| Compound | Symmetry | System | Functional | Remark | Formation energy [eV] | lab value |
|---|---|---|---|---|---|---|
| Cs2HgO2 | I4/mmm | neutral Cs vacancy, under -2% of biaxial strain in the (001) plane, 25-atom cell, from the pure elements | DFT (LDA) | doubtful: it includes the strain energy of another functional's geometry | 3.5 | - |
| Ge3Si3N8 | P-6 | neutral Li interstitial (Li_i), 28-atom supercell, referenced to the pure elements | DFT-PBE | - | 1.3 | - |
| wurtzite GaP | - | neutral P vacancy (VP), 36-atom simulation cell, Ga-rich chemical potentials | DFT-PBE | - | 2.5 | - |
| Sb2SSeTe | R3m | neutral Se vacancy (VSe), 35-atom supercell, referenced to the pure elements | PBE+D3(BJ) | - | 1.8 | - |
| Sn2S3Se | - | neutral Se vacancy (VSe) in a sheet, 36-atom supercell, referenced to the pure elements | DFT-r2SCAN | - | 1.7 | - |
| Ti2HfCN2 | P3m1 | neutral C vacancy, 24-atom cell, from the pure elements | DFT-PBE | - | 1.4 | - |
| GeSi2 | C2/m | neutral H interstitial (H_i), 36-atom simulation cell, Si-rich chemical potentials | MACE-MPA-0 (machine-learned potential) | - | 0.9 | - |
| HfZrO4 | P21 | neutral O vacancy (site 3 of 4), 24-atom cell, from the pure elements | MACE-MPA-0 (machine-learned potential) | - | 6.1 | - |
| GaF3 | R-3c | neutral Ga self-interstitial (Ga_i), 32-atom simulation cell, F-rich chemical potentials | SevenNet-0 (machine-learned potential) | - | 13.0 | - |
| Ba2TaZrO6 | P4/mmm | neutral O vacancy (next to 2 Zr), 30-atom cell, from the pure elements | DFT (LDA) | doubtful: it includes the strain energy of another functional's geometry | 7.4 | - |
| Nb2TaN3 | P-6m2 | neutral Ta vacancy (VTa), 24-atom supercell, referenced to the pure elements | DFT-PBEsol | - | 4.1 | - |
| Sb3GaSe4Te2 | - | neutral Sb vacancy (VSb) (site 1 of 3) in a sheet, 20-atom supercell, referenced to the pure elements | DFT-r2SCAN | - | 1.9 | - |
| MgGePb2N4 | I-4 | neutral Ge vacancy (VGe), 32-atom supercell, referenced to the pure elements | DFT-PBE | doubtful: it includes the strain energy of another functional's geometry | 4.5 | - |
| Mo | Im-3m | neutral Mo vacancy, 32-atom cell, from the pure elements | r2SCAN+rVV10 | doubtful | 3.2 | Mo (bcc, Im-3m): vacancy formation energy 3.2 eV (monovacancy, quenching) |
| VTiSi4 | P2/c | neutral vanadium vacancy (Vac_V), 24-atom supercell, referenced to the pure elements | WC | doubtful: it includes the strain energy of another functional's geometry | 3.3 | - |
| Sn4GeSeTe4 | Cm | neutral Se-on-Sn antisite (SeSn) (site 3 of 4), 30-atom supercell, referenced to the pure elements | DFT-PBEsol | - | 1.3 | - |
| WTaS4 | P-3m1 | neutral S vacancy (VS) (site 1 of 4), 36-atom supercell, referenced to the pure elements | PBE+D3(BJ) | - | 3.2 | - |
| NbTaCN | P63mc | neutral Nb vacancy (VNb), -0.8% biaxial (0001) strain, 32-atom supercell, elemental reference states | DFT-PBE | doubtful: it includes the strain energy of another functional's geometry | 2.2 | - |
| GaIn2Sc2N5 | R3m | neutral O interstitial (O_i), 30-atom supercell, referenced to the pure elements | SevenNet-l3i5 (machine-learned potential) | - | -0.1 | - |
| Ni3CoSi8 | Pm-3m | neutral Si vacancy (VSi), 24-atom supercell, referenced to the pure elements | MACE-MPA-0 (machine-learned potential) | - | 1.1 | - |
| TaHfC2 | R-3m | neutral Ta vacancy (VTa), 28-atom supercell, referenced to the pure elements | DFT-r2SCAN | - | 6.1 | - |
| NbAlO4 | Cmmm | neutral O vacancy (VO) (next to 1 Al and 2 Nb), in-plane biaxial strain of +2%, (001)-oriented ({001} in the tetragonal setting), supercell size 24 atoms, elemental reference states | DFT-PBE | - | 4.3 | - |
| WMo3S7Se | P3m1 | neutral S-on-W antisite, 48-atom cell, from the pure elements | r2SCAN+D3(BJ)-ATM | doubtful: it includes the strain energy of another functional's geometry | 6.2 | - |
| B2NAs | P-4m2 | neutral As-on-N antisite (AsN), 32-atom supercell, referenced to the pure elements | DFT-PBEsol | doubtful: it includes the strain energy of another functional's geometry | 0.0 | - |